{"compound": "diffusion of the substitutional W–V_Ni complex along the [11̄0]-axis Σ3 (112) symmetric tilt grain boundary of NiAl (CsCl type)", "method": "RPBE", "remark": "not checked against measurements; a path might leave an antisite behind; may depend on the cell's width; a lower path may exist", "migration energy along [111̄] [eV]": 2.65, "lowest-direction migration energy relative to bulk [eV]": 0.12, "migration barrier in the easiest direction minus the bulk's, plus the segregation energy [eV]": -0.33}